DFT results

Compound  Symmetry  Method  Result
Y6Rh2In  Immm  r2SCAN meta-GGA  stiffness coefficient c44 33.0 GPa; stiffness coefficient c55 26.1 GPa; stiffness coefficient c66 25.2 GPa
NaHSeO4  P21/c  r2SCAN meta-GGA  stiffness coefficient c11 45.6 GPa; stiffness coefficient c12 22.4 GPa; stiffness coefficient c13 19.2 GPa; stiffness coefficient c22 41.6 GPa; stiffness coefficient c23 20.0 GPa; stiffness coefficient c33 44.8 GPa
Ba5YS6  #12  r²SCAN+rVV10  stiffness coefficient c44 40.7 GPa; stiffness coefficient c55 41.1 GPa; stiffness coefficient c66 31.1 GPa; stiffness coefficient c15 -13.3 GPa; stiffness coefficient c25 14.7 GPa; stiffness coefficient c35 0.3 GPa
Ti4Mo2C3P3  #15  r2SCAN meta-GGA  stiffness coefficient c11 367 GPa; stiffness coefficient c12 114 GPa; stiffness coefficient c13 149 GPa; stiffness coefficient c22 363 GPa; stiffness coefficient c23 150 GPa; stiffness coefficient c33 387 GPa
C13H14N2O3S  P-1  r²SCAN+rVV10  stiffness coefficient c44 4.1 GPa; stiffness coefficient c55 8.8 GPa; stiffness coefficient c66 7.2 GPa; stiffness coefficient c14 0.5 GPa; stiffness coefficient c15 1.2 GPa; stiffness coefficient c16 0.8 GPa
HfTiMnCo  F-43m  r2SCAN meta-GGA  stiffness coefficient c11 322 GPa; stiffness coefficient c12 94.7 GPa; stiffness coefficient c44 71.1 GPa
BaAl2GeO6  C2/c  r2SCAN meta-GGA  stiffness coefficient c46 4.9 GPa
C8H8N2Br2  #12  r²SCAN+rVV10  stiffness coefficient c44 3.6 GPa; stiffness coefficient c55 10.2 GPa; stiffness coefficient c66 7.4 GPa; stiffness coefficient c15 -0.7 GPa; stiffness coefficient c25 0.7 GPa; stiffness coefficient c35 -1.3 GPa
C20H12FeN8Pd  #2  r²SCAN+rVV10  stiffness coefficient c11 73.9 GPa; stiffness coefficient c12 56.6 GPa; stiffness coefficient c13 2.0 GPa; stiffness coefficient c22 70.4 GPa; stiffness coefficient c23 1.5 GPa; stiffness coefficient c33 39.6 GPa
Fe7GaN2  Fm-3m  r2SCAN meta-GGA  stiffness coefficient c11 341 GPa; stiffness coefficient c12 124 GPa; stiffness coefficient c44 52.4 GPa
MgMnGeO4  #62  r²SCAN+U  stiffness coefficient c11 167 GPa; stiffness coefficient c12 80.2 GPa; stiffness coefficient c13 73.0 GPa; stiffness coefficient c22 205 GPa; stiffness coefficient c23 78.7 GPa; stiffness coefficient c33 278 GPa
Sr3Sc2Bi4  #12  r²SCAN+rVV10  stiffness coefficient c44 13.7 GPa; stiffness coefficient c55 14.6 GPa; stiffness coefficient c66 18.1 GPa; stiffness coefficient c15 3.5 GPa; stiffness coefficient c25 4.6 GPa; stiffness coefficient c35 -0.9 GPa
BaMnFeF7  #14  r²SCAN+U  stiffness coefficient c46 7.5 GPa
BaCa(BO3)F  #8  r2SCAN meta-GGA  stiffness coefficient c44 25.1 GPa; stiffness coefficient c55 32.4 GPa; stiffness coefficient c66 6.8 GPa; stiffness coefficient c15 -1.7 GPa; stiffness coefficient c25 -1.3 GPa; stiffness coefficient c35 0.5 GPa
Y2RuGa8  #123  r2SCAN meta-GGA  stiffness coefficient c11 169 GPa; stiffness coefficient c12 33.0 GPa; stiffness coefficient c13 52.9 GPa; stiffness coefficient c33 161 GPa; stiffness coefficient c44 54.8 GPa; stiffness coefficient c66 42.3 GPa
LaNiZn3  Cmcm  r2SCAN meta-GGA  stiffness coefficient c11 91.5 GPa; stiffness coefficient c12 85.2 GPa; stiffness coefficient c13 70.4 GPa; stiffness coefficient c22 108 GPa; stiffness coefficient c23 67.1 GPa; stiffness coefficient c33 91.6 GPa
C14H6CaCuN2O8  #14  r²SCAN+rVV10  stiffness coefficient c44 5.2 GPa; stiffness coefficient c55 17.3 GPa; stiffness coefficient c66 16.2 GPa; stiffness coefficient c15 -8.8 GPa; stiffness coefficient c25 -4.1 GPa; stiffness coefficient c35 -8.1 GPa
Pt2ZrGe  #63  r2SCAN meta-GGA  stiffness coefficient c44 63.6 GPa; stiffness coefficient c55 81.0 GPa; stiffness coefficient c66 48.4 GPa
Ca2AuSi  R3m  r²SCAN+rVV10  stiffness coefficient c11 90.1 GPa; stiffness coefficient c12 20.7 GPa; stiffness coefficient c13 22.4 GPa; stiffness coefficient c33 27.3 GPa; stiffness coefficient c44 7.8 GPa; stiffness coefficient c14 2.5 GPa
MgCrRh4In2  #123  r2SCAN meta-GGA  stiffness coefficient c11 284 GPa; stiffness coefficient c12 77.7 GPa; stiffness coefficient c13 136 GPa; stiffness coefficient c33 227 GPa; stiffness coefficient c44 103 GPa; stiffness coefficient c66 53.5 GPa
Ba2Sc2O5  #55  r2SCAN meta-GGA  stiffness coefficient c44 64.8 GPa; stiffness coefficient c55 63.8 GPa; stiffness coefficient c66 64.9 GPa
Ag2P7  #12  r2SCAN meta-GGA  stiffness coefficient c46 -4.0 GPa
MnMo2O8  #2  r²SCAN+U+rVV10  stiffness coefficient c24 1.2 GPa; stiffness coefficient c25 0.7 GPa; stiffness coefficient c26 -25.9 GPa; stiffness coefficient c34 10.2 GPa; stiffness coefficient c35 -6.3 GPa; stiffness coefficient c36 -3.9 GPa
BaBiF5  #15  r2SCAN meta-GGA  stiffness coefficient c44 27.3 GPa; stiffness coefficient c55 42.8 GPa; stiffness coefficient c66 10.6 GPa; stiffness coefficient c15 5.0 GPa; stiffness coefficient c25 8.9 GPa; stiffness coefficient c35 6.0 GPa